Computed values

PbCdSSe [R3m] by LDA -> Debye temperature from elastic constants 198.3 K
cubic InMgMn6C2 [Fm-3m, no. 225] by PBEsol -> Debye temperature from elastic constants 539.5 K
cubic Ta3ZrC4 [Pm-3m, no. 221] by PET-OMAD-S (machine-learned potential) -> Debye temperature from elastic constants 523.1 K
CdMg3Se2Te2 [Cmm2] by PET-OMAD-S+D3(BJ) (machine-learned potential) -> Debye temperature from elastic constants 174.9 K
rhombohedral Al3MgSi8 [R-3m, no. 166] by PET-OMat-S (machine-learned potential) -> Debye temperature from elastic constants 431.2 K
orthorhombic Ti2Ni2GePt [Pmn21, no. 31] by SevenNet-l3i5 (machine-learned potential) (remark: doubtful: it relaxed to a cell whose proportions differ from the given one's by over 8%) -> Debye temperature from elastic constants 259.7 K
MgCd2ZnS4 [P3m1] by PBEsol -> Debye temperature from elastic constants 259.2 K
tetragonal Cd2SeS [P4/mmm, no. 123] by PBEsol -> Debye temperature from elastic constants 282.7 K
triclinic H4NiPdS2O10 [P-1, no. 2] by MACE-MPA-0 (machine-learned potential) -> Debye temperature from elastic constants 362.0 K
AlInN2 [P-4m2] by PET-OMat-S+D3(BJ) (machine-learned potential) -> Debye temperature from elastic constants 539.4 K
RuCoAl2 [P4/mmm] by PBEsol -> Debye temperature from elastic constants 577.9 K
cubic Hf4C3N [Pm-3m, no. 221] by SevenNet-0 (machine-learned potential) -> Debye temperature from elastic constants 478.9 K
cubic TiHf3N4 [Pm-3m, no. 221] by SevenNet-l3i5 (machine-learned potential) -> Debye temperature from elastic constants 483.2 K
orthorhombic ZnCd3Se2Te2 [Cmm2, no. 35] by PBEsol -> Debye temperature from elastic constants 184.4 K
rhombohedral Pt3Mg2O8 [R-3m, no. 166] by PBEsol -> Debye temperature from elastic constants 336.1 K
hexagonal TiIn2MgN4 [P-6m2, no. 187] by PBEsol -> Debye temperature from elastic constants 424.1 K